First-principles data

Formula; Symmetry; Case; Functional; Remark; Result
AuHf(001); P4/nmm; 12.5 Å thick film; DFT-PBEsol; -; mean density of states in a window of roughly ±0.2 eV centred on EF 0.689 states/eV per atom
Sb5SeY6(010); C2/m; 6.4 Å thick film; DFT-PBEsol; -; mean density of states in a window of roughly ±0.2 eV centred on EF 0.559 states/eV per atom
Pt4Ni5; I4/mmm; -; hybrid DFT (HSE06); doubtful: the cells may be in different spin or electronic states, so their differences needn't come from the stated change; "mean density of states in a window of roughly ±0.2 eV centred on EF 0.421 states/eV per atom; spin polarization around the Fermi energy -50.23 %; largest single-site spin moment (m_max) 1.194 Bohr magnetons"
Co2La; P6/mmm; -; AM05; -; "mean density of states in a window of roughly ±0.2 eV centred on EF 1.036 states/eV per atom; mean carrier speed at the Fermi energy 2.053 10⁵ m/s; spin polarization around the Fermi energy -63.63 %; largest single-site spin moment (m_max) 0.730 Bohr magnetons"
Al2Ru3Ti(010); Cmmm; 19.0 Å thick film; r²SCAN+rVV10; -; mean density of states in a window of roughly ±0.2 eV centred on EF 0.684 states/eV per atom
LaZr8; I4/mmm; -; r²SCAN+SOC; -; mean density of states in a window of roughly ±0.2 eV centred on EF 1.392 states/eV per atom
bcc tantalum(311); -; 4.5 Å thick film; vdW-DF2; -; mean density of states in a window of roughly ±0.2 eV centred on EF 1.171 states/eV per atom
AuTa; -; film, in (101) orientation,, thickness ≈ 12 Å, indexed as {111} in the underlying cubic cell; DFT-PBEsol; -; mean density of states in a window of roughly ±0.2 eV centred on EF 0.738 states/eV per atom